Computed values

At the r2SCAN+rVV10 level, the reaction La-O + H2O → La-OH + H-O of one molecule with one La-O bond in La2Hf2O7 (amorphous) (at one 2.5 Å bond picked for a low product, with the attacked La bonded to 7 O, and the leaving O to 2 Hf and 1 La at angles of 105° and 108° to the bond, at the transition state) (remark: a learned potential made the glass; other bonds change too; the attacked bond doesn't fully break) shows a q_Bader(attacked La) of 2.16 e, a net Bader charge on the departing O of -1.35 e, a Bader effective charge of the O atom originating from the molecule of -1.31 e and an atoms-in-molecules (AIM) net charge of the transferred hydrogen of 0.64 e.